First-principles data

When a dilute P solute in ScHf5N6 (C2/m) is calculated with r2SCAN, the enthalpy of solution of P substituting for N is 0.09 eV, the ΔH<sub>sol</sub>(P on N site) at saturation is 2.59 eV and the change in supercell volume on replacing one nitrogen atom with phosphorus is 12.2 Å³.
We ran PBEsol on an isolated P impurity in MgZr<sub>5</sub>N<sub>6</sub> (C2/m) and found that its enthalpy of solution of P substituting for N is 0.91 eV, its ΔH<sub>sol</sub>(P on N site) at saturation is 2.43 eV and its change in supercell volume on replacing one nitrogen atom with phosphorus is 12.2 Å³.
We ran r2SCAN on an isolated P impurity in Ti<sub>2</sub>PtN (Cmcm) and found that its enthalpy of solution of P substituting for N is 0.39 eV, its ΔH<sub>sol</sub>(P on N site) at saturation is 2.35 eV and its change in supercell volume on replacing one nitrogen atom with phosphorus is 12.2 Å³.
When an isolated P impurity in Ti<sub>3</sub>GeN<sub>2</sub> (P6<sub>3</sub>/mmc) is calculated with r2SCAN, the enthalpy of solution of P substituting for N is 1.13 eV, the ΔH<sub>sol</sub>(P on N site) at saturation is 2.36 eV and the change in supercell volume on replacing one nitrogen atom with phosphorus is 13.4 Å³.
When a dilute P solute in ZnTi3N2 (P63/mmc) is calculated with r2SCAN, the enthalpy of solution of P substituting for N is 0.14 eV, the ΔH<sub>sol</sub>(P on N site) at saturation is 2.67 eV and the change in supercell volume on replacing one nitrogen atom with phosphorus is 10.6 Å³.
When a dilute P solute in Zr7N8 (P-1) is calculated with r2SCAN, the enthalpy of solution of P substituting for N is 1.47 eV, the ΔH<sub>sol</sub>(P on N site) at saturation is 1.65 eV and the change in supercell volume on replacing one nitrogen atom with phosphorus is 9.9 Å³.
When an isolated P impurity in InHf<sub>3</sub>N<sub>2</sub> (P6<sub>3</sub>/mmc) is calculated with r2SCAN, the enthalpy of solution of P substituting for N is -0.83 eV, the ΔH<sub>sol</sub>(P on N site) at saturation is 1.71 eV and the change in supercell volume on replacing one nitrogen atom with phosphorus is 13.4 Å³.
When an isolated P impurity in Hf<sub>2</sub>InN (P6<sub>3</sub>/mmc) is calculated with r2SCAN, the enthalpy of solution of P substituting for N is -1.68 eV, the ΔH<sub>sol</sub>(P on N site) at saturation is 1.10 eV and the change in supercell volume on replacing one nitrogen atom with phosphorus is 14.1 Å³.